DFT results

Nb2Cr4Si5 (Ibam) was studied in r2SCAN, where its shear modulus equals 130 GPa and its Young's modulus equals 309 GPa.
tetragonal Cu2Ag (No. 139) was studied in r2SCAN, where its shear modulus equals 28 GPa and its Young's modulus equals 79 GPa.
Within r2SCAN+rVV10, orthorhombic RbYMnTe3 (No. 63) is found to have a shear modulus of 13 GPa and a Young's modulus of 34 GPa.
Within r2SCAN, ZnSnSbP (Cc) is found to have a shear modulus of 34 GPa and a Young's modulus of 86 GPa.
Within r2SCAN, tetragonal MgIn2Te4 (No. 82) is found to have a shear modulus of 14 GPa and a Young's modulus of 35 GPa.
orthorhombic La3InTe6 (No. 58) was studied in r2SCAN+rVV10, where its shear modulus equals 24 GPa and its Young's modulus equals 63 GPa.
monoclinic Na3Sn4S8 (No. 12) was studied in r2SCAN+rVV10, where its shear modulus equals 27 GPa and its Young's modulus equals 67 GPa.
Within r2SCAN, larnite (Ca2SiO4) is found to have a shear modulus of 57 GPa and a Young's modulus of 145 GPa. Measurements on Ca2SiO4 (phase not stated) find a Young's modulus of 140 GPa.